Simulation summary

isolated slab with 8 metal-atom layers built from bulk ferroelectric Pca21 Hf$_{0.5}$Zr$_{0.5}$O$_2$ in the (011) orientation, polar direction c, Hf/Zr/Hf/Zr plane sequence, 1×2 slab cell, O²⁻ addition (positive face) and removal (negative face), 1 of each per 75 Å² cell
functional: r²SCAN+rVV10
remark: not checked against measurements; the k-mesh can miss a band edge
ionisation energy (polarization's positive face): 5.64 eV
ionisation energy (polarization's negative face): 5.81 eV
electron affinity (polarization's positive face): 2.32 eV
electron affinity (polarization's negative face): 2.49 eV
theoretical band gap (counting any surface states): 3.32 eV

slab model of the cubic HfO$_2$ (100) surface (Fm-3m, free-standing, 8 cation layers), clean surface, symmetry-constrained
functional: r²SCAN+rVV10
remark: the same calculation in HSE06 missed its lab check; keeps its phase only while its symmetry is held; the k-mesh can miss a band edge
ionisation energy (from the bulk band edge, mean of both faces): 8.14 eV

freestanding ($\bar{1}$11)-oriented monoclinic ZrO$_2$ (P21/c) thin film with a thickness of 5 cation layers, ε$_∥$ = +3% (biaxial), no surface passivation
functional: one-shot HSE06 on r²SCAN+rVV10 orbitals and geometries
remark: this method missed its lab check; the k-mesh can miss a band edge
ionisation energy (from the bulk band edge, mean of both faces): 7.72 eV